With DFT (PBEsol), we obtain for AlGaNb2O8 [Cm] a B0 of 183 GPa.

With r2SCAN meta-GGA, we obtain for InNiSb [F-43m] a B0 of 95 GPa.

With PET-OMat-S (machine-learned potential), we obtain for WMoPtNi [Pmmm] a B0 of 252 GPa.

Calculations on Zr4PtAg [P4/mmm] with EAM (force field) yield a B0 of 119 GPa.

With DFT (PBEsol), we obtain for HfNbZnC [P-3m1] a B0 of 149 GPa.

Calculations on ZrPt5Sb [P4/mmm] with DFT (PBEsol) yield a B0 of 198 GPa.

With MACE-MPA-0+D3(BJ) (machine-learned potential), we obtain for Ga2SeS4 [C2/m] a B0 of 28 GPa.

Calculations on SrSbH [R3m] with DFT (PBEsol) yield a B0 of 30 GPa.

With PET-OMat-S (machine-learned potential), we obtain for Ti6GaAs2 [P-62m] a B0 of 131 GPa.

With SevenNet-l3i5 (machine-learned potential), we obtain for CoNi3Pd2 [P2/m] a B0 of 204 GPa.

With HSE06 hybrid DFT, we obtain for TiWCoCu [Pmmm] a B0 of 214 GPa.

Calculations on Sc2Se2Te [Immm] with r2SCAN meta-GGA yield a B0 of 47 GPa.